DFT results

Si(100)-(2×1), with one NH2 and one H on each dimer, and every NH2 on the same side of the row, band of the antisymmetric deformation of CH3 bonded to C (mixed with the antisymmetric deformation of CH3 bonded to N; scissor of CH2 bonded to C and N; 7 modes per cell) at the reacting site after the step N-H* + Hf(NEtMe)4 → N-Hf(NEtMe)3* + HNEtMe, 1.2 nm² cell
functional: r2SCAN+rVV10
remark: the product may have lower forms
contribution of the assigned motion to the band: 61 %